tetragonal Ca₂FeIr₃Ge₄ (P4̄m2, no. 115) was studied in DFT (r2SCAN), where its minimum iridium–germanium bond distance d_min equals 2.47 Å, its minimum iron–germanium bond distance d_min equals 2.49 Å and its minimum calcium–germanium bond distance d_min equals 3.16 Å.
orthorhombic W₃CrB₂ (Fmm2, no. 42) was studied in DFT (r2SCAN), where its smallest boron–boron separation d_min equals 2.32 Å, its minimum tungsten–boron bond distance d_min equals 2.34 Å and its minimum chromium–boron bond distance d_min equals 2.35 Å.
monoclinic WOI₂Br₂ (C2/m, no. 12) was studied in r2SCAN+rVV10, where its minimum tungsten–oxygen bond distance d_min equals 1.89 Å, its minimum tungsten–bromine bond distance d_min equals 2.46 Å and its minimum tungsten–iodine bond distance d_min equals 2.70 Å.
Within DFT (r2SCAN), Sc3BO6 (Cmc21) is found to have a minimum boron–oxygen bond distance d_min of 1.49 Å and a minimum scandium–oxygen bond distance d_min of 2.01 Å.
tetragonal SrFe₂C₂ (I4/mmm, no. 139) was studied in DFT (r2SCAN), where its minimum iron–carbon bond distance d_min equals 1.92 Å and its minimum strontium–carbon bond distance d_min equals 3.10 Å.
Within DFT (r2SCAN), ZrZnAl2 (P4/mmm) is found to have a minimum zinc–aluminum bond distance d_min of 2.86 Å and a minimum zirconium–aluminum bond distance d_min of 2.86 Å.
tetragonal Ti₄Ni₅Zn (P4/mmm, no. 123) was studied in DFT (r2SCAN), where its minimum nickel–zinc bond distance d_min equals 2.53 Å and its minimum titanium–nickel bond distance d_min equals 2.54 Å.
Within DFT (r2SCAN), monoclinic Sc₆GeSb₂Te₃ (C2/m, no. 12) is found to have a minimum scandium–germanium bond distance d_min of 2.69 Å, a minimum scandium–antimony bond distance d_min of 2.88 Å and a minimum scandium–tellurium bond distance d_min of 2.93 Å.
Within DFT (r2SCAN), Rb2Zn3ScF12 (R-3m) is found to have a minimum zinc–fluorine bond distance d_min of 1.93 Å, a minimum scandium–fluorine bond distance d_min of 2.01 Å and a minimum rubidium–fluorine bond distance d_min of 3.11 Å.
Within DFT (r2SCAN), orthorhombic SmPdAl (Pnma, no. 62) is found to have a minimum palladium–aluminum bond distance d_min of 2.59 Å and a minimum samarium–palladium bond distance d_min of 2.86 Å.
Within r2SCAN+rVV10, monoclinic C₁₄H₉ClN₄O₂ (P2₁, no. 4) is found to have a minimum carbon–hydrogen bond distance d_min of 1.08 Å, a minimum oxygen–nitrogen bond distance d_min of 1.22 Å, a smallest nitrogen–nitrogen separation d_min of 1.30 Å, a minimum carbon–nitrogen bond distance d_min of 1.35 Å, a smallest carbon–carbon separation d_min of 1.38 Å and a minimum carbon–chlorine bond distance d_min of 1.73 Å.
FeNiSi (Pnma) was studied in DFT (r2SCAN), where its minimum nickel–silicon bond distance d_min equals 2.25 Å and its minimum iron–silicon bond distance d_min equals 2.40 Å.
monoclinic SrCa₅Ag₆ (P2/m, no. 10) was studied in DFT (r2SCAN), where its minimum calcium–silver bond distance d_min equals 3.14 Å and its minimum strontium–silver bond distance d_min equals 3.29 Å.
KCoTiO4 (I-4) was studied in r2SCAN+U, where its minimum titanium–oxygen bond distance d_min equals 1.82 Å, its minimum cobalt–oxygen bond distance d_min equals 1.84 Å and its minimum potassium–oxygen bond distance d_min equals 2.82 Å.
Within r2SCAN+rVV10, orthorhombic Zr₂Sb₂S₇ (Imm2, no. 44) is found to have a minimum antimony–sulfur bond distance d_min of 2.49 Å and a minimum zirconium–sulfur bond distance d_min of 2.50 Å.
Within r2SCAN+rVV10, tetragonal Sr₈ZnBi₅ (I4̄, no. 82) is found to have a minimum strontium–bismuth bond distance d_min of 3.34 Å and a minimum strontium–zinc bond distance d_min of 3.46 Å.
tetragonal SrTiNi₂ (P4/mmm, no. 123) was studied in DFT (r2SCAN), where its smallest nickel–nickel separation d_min equals 2.48 Å, its minimum titanium–nickel bond distance d_min equals 2.55 Å and its smallest strontium–strontium separation d_min equals 3.15 Å.
Within r2SCAN+U, orthorhombic MgFeInO₄ (Imma, no. 74) is found to have a minimum iron–oxygen bond distance d_min of 1.92 Å, a minimum magnesium–oxygen bond distance d_min of 2.09 Å and a minimum indium–oxygen bond distance d_min of 2.15 Å.
hexagonal La₃Pd₃Au₂ (P6̄2m, no. 189) was studied in DFT (r2SCAN), where its smallest palladium–palladium separation d_min equals 2.87 Å, its minimum palladium–gold bond distance d_min equals 2.90 Å and its minimum lanthanum–palladium bond distance d_min equals 2.99 Å.
Within DFT (r2SCAN), rhombohedral Ac₂IrHg (R3̄m, no. 166) is found to have a minimum actinium–iridium bond distance d_min of 2.99 Å and a minimum actinium–mercury bond distance d_min of 3.49 Å.
BaSb2Te4 (Fdd2) was studied in r2SCAN+rVV10, where its minimum antimony–tellurium bond distance d_min equals 2.86 Å and its minimum barium–tellurium bond distance d_min equals 3.43 Å.
Within DFT (r2SCAN), Ba6Au2N (P21/c) is found to have a minimum barium–nitrogen bond distance d_min of 2.71 Å and a minimum barium–gold bond distance d_min of 3.30 Å.
Within DFT (r2SCAN), hexagonal CsNp₃O₉ (P6/mmm, no. 191) is found to have a minimum neptunium–oxygen bond distance d_min of 2.07 Å and a minimum cesium–oxygen bond distance d_min of 3.52 Å.
Within DFT (r2SCAN), rhombohedral Y₂NiAl₆Si₄ (R3̄m, no. 166) is found to have a minimum nickel–aluminum bond distance d_min of 2.38 Å, a minimum aluminum–silicon bond distance d_min of 2.47 Å and a minimum yttrium–silicon bond distance d_min of 2.91 Å.